First-principles data

Within PBE0-D3(BJ), gaseous Fe(Me-amd)3 (Me-amd: N,N'-dimethylacetamidinato) (remark: a ground state's spin is unsure) is found to have a permanent dipole moment of 0.04 D, an E_HOMO of -5.18 eV, a calculated ε_LUMO − ε_HOMO of 3.88 eV, a zero-point vibrational correction of 1026.5 kJ mol⁻¹, a S⦵(298 K) of 778 J/(mol K) and a strongest infrared absorption peak, harmonic wavenumber of 1607 cm⁻¹.

Within ωB97M-V without VV10//ωB97X-D3(BJ), gaseous GaH3(C2H4) (name: (ethylene)trihydridogallium) is found to have a total dipole moment of 2.36 D.

gaseous S(OiPr)2 was studied in PBE0-D3(BJ), where its permanent dipole moment equals 1.30 D, its E_HOMO equals -6.16 eV, its calculated ε_LUMO − ε_HOMO equals 6.02 eV, its zero-point vibrational correction equals 520.1 kJ mol⁻¹, its S⦵(298 K) equals 438 J/(mol K) and its strongest infrared absorption peak, harmonic wavenumber equals 950 cm⁻¹.

gaseous TaMeCl4 was studied in PBE0-D3(BJ), where its permanent dipole moment equals 1.19 D, its E_HOMO equals -8.91 eV, its calculated ε_LUMO − ε_HOMO equals 5.65 eV, its zero-point vibrational correction equals 106.7 kJ mol⁻¹, its S⦵(298 K) equals 419 J/(mol K) and its strongest infrared absorption peak, harmonic wavenumber equals 367 cm⁻¹.

Within PBE0-D3(BJ), gaseous Sb(OH) is found to have a permanent dipole moment of 1.43 D, an E_HOMO of -5.84 eV, a calculated ε_LUMO − ε_HOMO of 3.20 eV, a zero-point vibrational correction of 31.8 kJ mol⁻¹, a S⦵(298 K) of 263 J/(mol K) and a strongest infrared absorption peak, harmonic wavenumber of 611 cm⁻¹.

Within PBE0-D3(BJ), gaseous AlCl2(NHtBu) is found to have a permanent dipole moment of 2.78 D, an E_HOMO of -7.29 eV, a calculated ε_LUMO − ε_HOMO of 6.41 eV, a zero-point vibrational correction of 372.9 kJ mol⁻¹, a S⦵(298 K) of 431 J/(mol K) and a strongest infrared absorption peak, harmonic wavenumber of 597 cm⁻¹.

Within ωB97X-D3(BJ), gaseous WO(N(CH3)2)Cl3 is found to have a permanent dipole moment of 6.11 D.

an isolated neutral Pd–Lu atom pair (lowest electronic state found, positive when Lu carries the partial positive charge) was studied in scalar-relativistic r2SCAN, where its dipole moment μ at an interatomic distance of 0.8 Å equals 4.08 D, its dipole moment μ at an interatomic distance of 0.9 Å equals 3.99 D, its dipole moment μ at an interatomic distance of 1 Å equals 3.83 D, its dipole moment μ at an interatomic distance of 1.1 Å equals 3.72 D, its dipole moment μ at an interatomic distance of 1.2 Å equals 3.46 D and its dipole moment μ at an interatomic distance of 1.3 Å equals 3.09 D.

gaseous Al(CH3CH(CH2)CH3)2(N(CH3)2) was studied in PBE0-D3(BJ), where its permanent electric dipole moment equals 0.28 D, its E_HOMO equals -6.12 eV, its calculated HOMO–LUMO separation equals 5.82 eV, its vibrational energy at 0 K equals 853.2 kJ mol⁻¹ and its standard absolute entropy, 298 K equals 553 J/(mol K).

an isolated pair of neutral H and V atoms (lowest electronic state found, positive if the V end is positive) was studied in scalar-relativistic r2SCAN, where its dipole moment μ at an interatomic distance of 1.2 Å equals 1.41 D and its dipole moment μ at an interatomic distance of 1.3 Å equals 1.56 D.

gaseous [Zr(NCO)4]2 was studied in PBE0-D3(BJ), where its permanent dipole moment equals 0.30 D, its E_HOMO equals -8.93 eV, its calculated ε_LUMO − ε_HOMO equals 5.77 eV, its zero-point vibrational correction equals 283.9 kJ mol⁻¹, its S⦵(298 K) equals 830 J/(mol K) and its strongest infrared absorption peak, harmonic wavenumber equals 2333 cm⁻¹.

Within ωB97M-V without VV10//ωB97X-D3(BJ), gaseous NClBr (name: bromochloronitrogen) is found to have a total dipole moment of 0.85 D.

gaseous GaCl2(NH3) (name: amminedichlorogallium) was studied in ωB97M-V without VV10//ωB97X-D3(BJ), where its total dipole moment equals 5.82 D.

Within PBE0-D3(BJ), gaseous HfCp2(OEt)2 is found to have a permanent dipole moment of 0.59 D, an E_HOMO of -6.33 eV, a calculated ε_LUMO − ε_HOMO of 6.11 eV, a zero-point vibrational correction of 811.6 kJ mol⁻¹, a S⦵(298 K) of 581 J/(mol K) and a strongest infrared absorption peak, harmonic wavenumber of 1192 cm⁻¹.

Within ωB97M-V without VV10//ωB97X-D3(BJ), gaseous Ga(acac)2 (name: bis(acetylacetonato)gallium) is found to have a total dipole moment of 6.16 D.

Within ωB97M-V without VV10//ωB97X-D3(BJ), gaseous GeFBr2 (name: dibromofluorogermyl radical) is found to have a total dipole moment of 1.58 D.

gaseous ZrCl3(OtBu) was studied in PBE0-D3(BJ), where its permanent dipole moment equals 4.04 D, its E_HOMO equals -8.95 eV, its calculated ε_LUMO − ε_HOMO equals 7.22 eV, its zero-point vibrational correction equals 339.5 kJ mol⁻¹, its S⦵(298 K) equals 493 J/(mol K) and its strongest infrared absorption peak, harmonic wavenumber equals 1072 cm⁻¹.

Within scalar-relativistic r2SCAN, an isolated neutral Kr–Bi atom pair (lowest electronic state found, positive when Bi carries the partial positive charge) is found to have a dipole moment μ at an interatomic distance of 1.4 Å of -4.46 D, a dipole moment μ at an interatomic distance of 1.5 Å of -4.55 D, a dipole moment μ at an interatomic distance of 1.6 Å of -4.52 D, a dipole moment μ at an interatomic distance of 1.8 Å of -4.23 D, a dipole moment μ at an interatomic distance of 2 Å of -3.78 D and a dipole moment μ at an interatomic distance of 2.2 Å of -3.28 D.

gaseous Ru(C2H5)(HCOO)(CO)2 was studied in ωB97X-D3(BJ), where its permanent dipole moment equals 0.40 D.

Within PBE0-D3(BJ), gaseous [InCl2(NH2)]2 is found to have a permanent dipole moment of 0.00 D, an E_HOMO of -8.92 eV, a calculated ε_LUMO − ε_HOMO of 6.69 eV, a zero-point vibrational correction of 155.2 kJ mol⁻¹, a S⦵(298 K) of 489 J/(mol K) and a strongest infrared absorption peak, harmonic wavenumber of 847 cm⁻¹.

gaseous Ga(C7H9N)Cl3 (C7H9N has SMILES Cc1cncc(C)c1) (from the crystal with space group P-1, 2 formula units per primitive cell) was studied in rev-vdW-DF2, where its total dipole moment equals 10.10 D, its d_avg(Ga–Cl) equals 2.168 Å and its d_avg(Ga–N) equals 2.041 Å.

Within PBE0-D3(BJ), gaseous C2H4 is found to have a permanent electric dipole moment of 0.00 D, an E_HOMO of -7.92 eV, a calculated HOMO–LUMO separation of 7.90 eV, a vibrational energy at 0 K of 134.2 kJ mol⁻¹ and a standard absolute entropy, 298 K of 219 J/(mol K).

gaseous CH3N(CH3)SiH2CH2SiH2CH3 was studied in ωB97X-D3(BJ), where its permanent dipole moment equals 0.71 D.

gaseous SiHCl2NHN(CH3)2 was studied in ωB97X-D3(BJ), where its permanent dipole moment equals 3.15 D.